Calculated properties

Crystal & System & Theory & Remark & Result \\
\hline
gaseous SnMe(NH2)2 & name: diamido(methyl)tin & binary-encounter-Bethe (BEB) theory on Hartree-Fock orbitals with an ωB97M-V threshold & this method missed its lab check & peak total electron-impact ionization cross section 12.2 Å² \\
gaseous AsFBr & name: bromofluoroarsenic & binary-encounter-Bethe (BEB) theory on Hartree-Fock orbitals with an ωB97M-V threshold & this method missed its lab check & peak total electron-impact ionization cross section 8.08 Å² \\
gaseous Hf(OiPr)3 & name: triisopropoxohafnium & binary-encounter-Bethe (BEB) theory on G0W0 levels//ωB97X-D3(BJ) & not checked against measurements & peak total electron-impact ionization cross section 37.2 Å²; electron energy at the peak of the ionization cross section 75 eV \\
gaseous SrF & name: strontium monofluoride & binary-encounter-Bethe (BEB) theory on G0W0 levels//ωB97X-D3(BJ) & this method missed its lab check & peak total electron-impact ionization cross section 6.12 Å² \\
gaseous As(SiMe3)Cl2 & name: dichloro(trimethylsilyl)arsine & binary-encounter-Bethe (BEB) theory on G0W0 levels//ωB97X-D3(BJ) & this method missed its lab check & peak total electron-impact ionization cross section 24.2 Å² \\
gaseous TiCp(OH)2 & name: (cyclopentadienyl)dihydroxotitanium & binary-encounter-Bethe (BEB) theory on G0W0 levels//ωB97X-D3(BJ) & not checked against measurements & peak total electron-impact ionization cross section 20.0 Å²; electron energy at the peak of the ionization cross section 78 eV \\
gaseous BCl(NMe2) & name: chloro(dimethylamido)boron & binary-encounter-Bethe (BEB) theory on G0W0 levels//ωB97X-D3(BJ) & this method missed its lab check & peak total electron-impact ionization cross section 13.6 Å² \\
gaseous NBr2 & name: nitrogen dibromide & binary-encounter-Bethe (BEB) theory on G0W0 levels//ωB97X-D3(BJ) & this method missed its lab check & peak total electron-impact ionization cross section 10.1 Å² \\
gaseous Se(NMe2)2 & name: bis(dimethylamido)selenium & binary-encounter-Bethe (BEB) theory on G0W0 levels//ωB97X-D3(BJ) & this method missed its lab check & peak total electron-impact ionization cross section 21.8 Å² \\
gaseous GaFBr2 & name: dibromofluorogallium & binary-encounter-Bethe (BEB) theory on G0W0 levels//ωB97X-D3(BJ) & this method missed its lab check & peak total electron-impact ionization cross section 11.4 Å² \\
gaseous VI & name: vanadium monoiodide & binary-encounter-Bethe (BEB) theory on G0W0 levels//ωB97X-D3(BJ) & not checked against measurements & peak total electron-impact ionization cross section 10.8 Å²; electron energy at the peak of the ionization cross section 58 eV \\
gaseous Y(allyl)3 & name: tris(allyl)yttrium & binary-encounter-Bethe (BEB) theory on Hartree-Fock orbitals with an ωB97M-V threshold & not checked against measurements & peak total electron-impact ionization cross section 26.9 Å²; electron energy at the peak of the ionization cross section 71 eV \\
gaseous CBr2 & name: dibromomethylene & binary-encounter-Bethe (BEB) theory on Hartree-Fock orbitals with an ωB97M-V threshold & this method missed its lab check & peak total electron-impact ionization cross section 9.54 Å² \\
gaseous Si(vinyl)Cl2 & name: dichloro(vinyl)silicon & binary-encounter-Bethe (BEB) theory on G0W0 levels//ωB97X-D3(BJ) & this method missed its lab check & peak total electron-impact ionization cross section 15.1 Å² \\
gaseous SiEt(OMe)3 & name: ethyltrimethoxysilane & binary-encounter-Bethe (BEB) theory on Hartree-Fock orbitals with an ωB97M-V threshold & this method missed its lab check & peak total electron-impact ionization cross section 20.3 Å² \\
gaseous SiH(NHMe) & name: hydrido(methylamido)silicon & binary-encounter-Bethe (BEB) theory on Hartree-Fock orbitals with an ωB97M-V threshold & this method missed its lab check & peak total electron-impact ionization cross section 9.10 Å² \\
gaseous HN3 & name: hydrazoic acid & binary-encounter-Bethe (BEB) theory on G0W0 levels//ωB97X-D3(BJ) & this method missed its lab check & peak total electron-impact ionization cross section 5.23 Å² \\
gaseous Ge(NHMe)4 & name: tetrakis(methylamino)germane & binary-encounter-Bethe (BEB) theory on Hartree-Fock orbitals with an ωB97M-V threshold & this method missed its lab check & peak total electron-impact ionization cross section 24.0 Å² \\
gaseous In(NCO)2 & name: bis(isocyanato)indium & binary-encounter-Bethe (BEB) theory on Hartree-Fock orbitals with an ωB97M-V threshold & this method missed its lab check & peak total electron-impact ionization cross section 11.5 Å² \\
gaseous Ru(CO)3(PMe3) & name: tricarbonyl(trimethylphosphine)ruthenium & binary-encounter-Bethe (BEB) theory on G0W0 levels//ωB97X-D3(BJ) & not checked against measurements & peak total electron-impact ionization cross section 29.5 Å²; electron energy at the peak of the ionization cross section 77 eV \\
gaseous VEt3(OH) & name: triethyl(hydroxo)vanadium & binary-encounter-Bethe (BEB) theory on G0W0 levels//ωB97X-D3(BJ) & not checked against measurements & peak total electron-impact ionization cross section 25.5 Å²; electron energy at the peak of the ionization cross section 74 eV \\
gaseous IrCl3Br & name: bromotrichloroiridium & binary-encounter-Bethe (BEB) theory on G0W0 levels//ωB97X-D3(BJ) & not checked against measurements; a ground state's spin is unsure & peak total electron-impact ionization cross section 20.2 Å²; electron energy at the peak of the ionization cross section 68 eV \\
gaseous SnCl2(OH) & name: dichloro(hydroxo)tin & binary-encounter-Bethe (BEB) theory on Hartree-Fock orbitals with an ωB97M-V threshold & this method missed its lab check & peak total electron-impact ionization cross section 11.0 Å² \\
gaseous Se(SMe)2 & name: bis(methanethiolato)selenium & binary-encounter-Bethe (BEB) theory on G0W0 levels//ωB97X-D3(BJ) & this method missed its lab check & peak total electron-impact ionization cross section 19.1 Å² \\